First-principles data

r²SCAN gives TiNiZn2 (Fm-3m) a formation enthalpy of -0.23 eV per atom.

r2SCAN+rVV10 predicts that Ag$_{2}$Ga$_{2}$SSe$_{3}$ (C2) has a formation enthalpy of -0.54 eV per atom.

r2SCANh predicts that Cd$_{11}$Hg$_{12}$MgO$_{24}$ (C2/m) has a formation enthalpy of -0.90 eV per atom.

r2SCAN+rVV10 gives LaPdIn5 (P4/mmm) a formation enthalpy of -0.57 eV per atom.

r²SCAN predicts that CuDySn (P6$_{3}$mc) has a formation enthalpy of -0.68 eV per atom.

r²SCAN gives AlTmZn (P6$_{3}$/mmc) a formation enthalpy of -0.50 eV per atom.

r²SCAN predicts that InMg$_{5}$Na$_{2}$Sn$_{2}$ (I4/mmm) has a formation enthalpy of -0.20 eV per atom.

r²SCAN gives Al$_{2}$IrOs (Fm$\bar{3}$m) a formation enthalpy of -0.79 eV per atom.

r2SCAN0 gives Hf7VO16 (P1) a formation enthalpy of -3.72 eV per atom.

r2SCAN+rVV10 gives Ba2HfO4 (Pbam) a formation enthalpy of -3.35 eV per atom.

optB86b-vdW predicts that HoNO$_{4}$ (Aem2) has a formation enthalpy of -1.84 eV per atom.

r²SCAN predicts that BiCdClS$_{2}$ (Pnma) has a formation enthalpy of -0.81 eV per atom.

r²SCAN gives LaAsTe (Pnma) a formation enthalpy of -1.50 eV per atom.

r²SCAN predicts that Cd$_{2}$Co$_{2}$In$_{3}$Zr$_{4}$ (P2/m) has a formation enthalpy of -0.32 eV per atom.

r²SCAN predicts that Mg3CdS4 (P-43m) has a formation enthalpy of -1.44 eV per atom.

r²SCAN predicts that CaO$_{6}$PdTe (P$\bar{3}$1c) has a formation enthalpy of -1.52 eV per atom.

r2SCAN+U predicts that Lu$_{2}$O$_{7}$V$_{2}$ (P$\bar{1}$) has a formation enthalpy of -3.15 eV per atom.

r²SCAN predicts that AlTi4N3 (P63/mmc) has a formation enthalpy of -1.64 eV per atom.

r2SCAN+rVV10 gives BaMgO$_{7}$Te$_{2}$ (Ama2) a formation enthalpy of -2.04 eV per atom.

r²SCAN gives SnGeTe2 (Pm) a formation enthalpy of -0.13 eV per atom.

rev-vdW-DF2 predicts that AsInTe$_{3}$ (P2$_{1}$/m) has a formation enthalpy of -0.12 eV per atom.

r2SCAN+rVV10 predicts that AgFeMo$_{2}$O$_{8}$ (C2/c) has a formation enthalpy of -1.78 eV per atom.

vdW-DF-cx gives rock-salt PbTe a formation enthalpy of -0.37 eV per atom. In the lab, it shows a formation enthalpy of -70.7 kJ/mol (298 K).

r2SCANh gives As$_{7}$In$_{8}$NiS$_{32}$ (C2) a formation enthalpy of -0.29 eV per atom.